Simulation summary

ZnGe0.75Sn0.25P2 (space group I-42d), random solid solution by hybrid DFT (HSE06) -> E_g to the CB edge at the BZ-boundary k-point (0.5, 0.5, 0) 1.95 eV, energy gap E_g from the VBM to the CB valley at k ≈ (0, 0, 0.66) 2.11 eV
lanthanum nickel phosphide La6Ni6P17 (space group I-43m), (211) slab, La-terminated, with 2 La beneath by DFT (r2SCAN) -> vacuum work function 3.08 eV